Computed values

At the TM level, orthorhombic Ni$_3$V in Pmmn shows a D(E) averaged from about 0.4 eV below to about 0.4 eV above E$_F$ of 0.872 states/eV per atom.

According to MS-B86bl, Hg4SrBi2 in R-3m has a D(E) averaged from about 0.4 eV below to about 0.4 eV above E$_F$ of 0.339 states/eV per atom.

At the r²SCAN+rVV10 level, monoclinic C$_2$Cr$_2$MoTa in Pm shows a D(E) averaged from about 0.4 eV below to about 0.4 eV above E$_F$ of 0.717 states/eV per atom.

At the HSE06 level, cubic InZr$_3$ in Pm$\bar{3}$n shows a D(E) averaged from about 0.4 eV below to about 0.4 eV above E$_F$ of 0.885 states/eV per atom.

According to MS-B86bl, tetragonal Bi$_4$MgPb$_2$Zn in P4/mmm (1/1 superlattice) has a D(E) averaged from about 0.4 eV below to about 0.4 eV above E$_F$ of 0.489 states/eV per atom.

At the MS2 level, tetragonal Ru$_4$SiV$_2$Zn in P4/nmm (2/2 superlattice) shows a D(E) averaged from about 0.4 eV below to about 0.4 eV above E$_F$ of 0.239 states/eV per atom.

At the HISS level, tetragonal Hf$_2$InSc$_4$Tl in P4/mmm (1/1 superlattice) shows a D(E) averaged from about 0.4 eV below to about 0.4 eV above E$_F$ of 0.743 states/eV per atom.

According to PBEsol+SOC, Cr3Si-type AlNb$_3$ has a D(E) averaged from about 0.4 eV below to about 0.4 eV above E$_F$ of 1.305 states/eV per atom.

At the r²SCAN+rVV10 level, trigonal AlAuHfNi in P$\bar{3}$m1 shows a D(E) averaged from about 0.4 eV below to about 0.4 eV above E$_F$ of 0.418 states/eV per atom.

At the optB86b-vdW level, orthorhombic CoLa$_2$RhSr$_2$ in Amm2 (1/1 superlattice) shows a D(E) averaged from about 0.4 eV below to about 0.4 eV above E$_F$ of 1.023 states/eV per atom.

At the r2SCAN level, BaAuGa in Pnma shows a D(E) averaged from about 0.4 eV below to about 0.4 eV above E$_F$ of 0.467 states/eV per atom.

According to BLYP, tetragonal NbPt$_3$ in I4/mmm has a D(E) averaged from about 0.4 eV below to about 0.4 eV above E$_F$ of 0.574 states/eV per atom.

At the optPBE-vdW level, Ni6MnBi in R-3m (2 + 2 superlattice) shows a D(E) averaged from about 0.4 eV below to about 0.4 eV above E$_F$ of 0.963 states/eV per atom, a spin polarisation near the Fermi level of 4.97 % and a maximum spin magnetic moment on a single atom of 3.259 μB.

At the LDA level, orthorhombic GaNiPdPt in Pmmm shows a D(E) averaged from about 0.4 eV below to about 0.4 eV above E$_F$ of 0.947 states/eV per atom, a spin polarisation near the Fermi level of -12.67 % and a maximum spin magnetic moment on a single atom of 0.246 μB.

According to r2SCAN, tetragonal MnRhZn$_2$ in P4/mmm has a D(E) averaged from about 0.4 eV below to about 0.4 eV above E$_F$ of 0.448 states/eV per atom, a spin polarisation near the Fermi level of -35.69 %, a maximum zone-centre vibrational frequency of the computational cell of 244.5 cm^-1, a maximum spin magnetic moment on a single atom of 4.029 μB and a m$_L$ (most magnetic element) of 0.004 μB.

At the LAK level, monoclinic CoNiSi$_2$ in P2$_1$/m (1/1 superlattice) shows a D(E) averaged from about 0.4 eV below to about 0.4 eV above E$_F$ of 0.309 states/eV per atom.

According to LDA, tetragonal CoNiZr$_4$ in I422 has a D(E) averaged from about 0.4 eV below to about 0.4 eV above E$_F$ of 1.218 states/eV per atom.

According to r²SCAN+SOC, rhombohedral NbTa$_2$W$_3$ in R$\bar{3}$m has a D(E) averaged from about 0.4 eV below to about 0.4 eV above E$_F$ of 0.637 states/eV per atom.

According to SCAN, CaCo2SiGe in I4mm has a D(E) averaged from about 0.4 eV below to about 0.4 eV above E$_F$ of 0.421 states/eV per atom.

According to PBEsol, rhombohedral CdGe$_2$MgP$_4$ in R3m (2/2 superlattice) has a D(E) averaged from about 0.4 eV below to about 0.4 eV above E$_F$ of 0.235 states/eV per atom.

According to HSE06, LaFeGe3 in I4mm has a D(E) averaged from about 0.4 eV below to about 0.4 eV above E$_F$ of 0.342 states/eV per atom.

At the HISS level, tetragonal Ca$_2$CdGa$_6$Li in P$\bar{4}$m2 (1/1 superlattice) shows a D(E) averaged from about 0.4 eV below to about 0.4 eV above E$_F$ of 0.239 states/eV per atom.

According to MS-B86bl, orthorhombic InTi$_3$ in Pmmn has a D(E) averaged from about 0.4 eV below to about 0.4 eV above E$_F$ of 1.028 states/eV per atom.

At the AM05 level, Co3Ru3Al5Ge in Cmm2 (1 + 1 superlattice) shows a D(E) averaged from about 0.4 eV below to about 0.4 eV above E$_F$ of 0.536 states/eV per atom.